| Crystal | Space group | Method | Result |
|---|---|---|---|
| YCmV2O8 | I-4m2 | DFT (r2SCAN) | V–O nearest-neighbor distance 1.71 Å; Y–O nearest-neighbor distance 2.33 Å; Cm–O nearest-neighbor distance 2.36 Å |
| PtSn4 | P4/nbm | DFT (r2SCAN) | Pt–Sn nearest-neighbor distance 2.81 Å |
| Mn2ZrGe4O12 | P4/nbm | r2SCAN+U | Ge–O nearest-neighbor distance 1.73 Å; Mn–O nearest-neighbor distance 2.12 Å; Zr–O nearest-neighbor distance 2.21 Å |
| LiCuNpSe3 | Cmcm | DFT (r2SCAN) | Cu–Se nearest-neighbor distance 2.40 Å; Np–Se nearest-neighbor distance 2.83 Å; Li–Se nearest-neighbor distance 2.94 Å |
| Bi5Nb2O12 | C2/m | DFT (r2SCAN) | Nb–O nearest-neighbor distance 1.96 Å; Bi–O nearest-neighbor distance 2.27 Å |
| GaCrAsO6 | P42nm | r2SCAN+U | As–O nearest-neighbor distance 1.83 Å; Cr–O nearest-neighbor distance 1.90 Å; Ga–O nearest-neighbor distance 1.95 Å |
| RbCuFeBr5 | P1 | r2SCAN+U+rVV10 | Fe–Br nearest-neighbor distance 2.40 Å; Cu–Br nearest-neighbor distance 2.41 Å; Rb–Br nearest-neighbor distance 3.39 Å |
| Pd2Cu5Ag | I4/mmm | DFT (r2SCAN) | Cu–Ag nearest-neighbor distance 2.62 Å; Cu–Cu nearest-neighbor distance 2.62 Å; Pd–Cu nearest-neighbor distance 2.62 Å |